formula	case	method	remark	change in transition-state energy from the clean surface, with both energies relative to the gas [eV]
the reaction HCHO* → HCO* + H* on Ru(0001) precovered with 0.6 cymene per nm²	1.59 nm² cell, cymene: p-cymene	rev-vdW-DF2	this method missed its lab check on clean surfaces' barriers; the clean surface's cell may differ in width	-0.07
(CH3)2NNH2* → N(CH3)2* + NH2* over Mo(110) precovered with acetylacetonate at 2.3 nm⁻²	1.75 nm² cell, acac: acetylacetonate	RPBE//rev-vdW-DF2	the layer has a lower arrangement that the search missed; the clean surface's cell may differ in width	1.37
the reaction AlH(CH3)2* → AlH(CH3)* + CH3* on Al-terminated RuAl(100) precovered with 1.9 dmbd per nm²	1.61 nm² cell, dmbd: 2,3-dimethylbutadiene	rev-vdW-DF2	this method missed its lab check on clean surfaces' barriers; the clean surface's cell may differ in width	0.38
the reaction Ti(CH3)2Cp2* + H* → Ti(CH3)Cp2* + CH4* on Si-terminated C54-TiSi2(111) precovered with 13.2 H per nm²	1.82 nm² cell	optB88-vdW//rev-vdW-DF2	the same calculation in rev-vdW-DF2 missed its lab check on clean surfaces' barriers; the layer has a lower arrangement that the search missed; the surface itself rearranges; the search may have missed a lower arrangement of the layer; may include a further rebuilding of the surface; only an estimate, as no saddle converged; the clean surface's cell may differ in width	0.10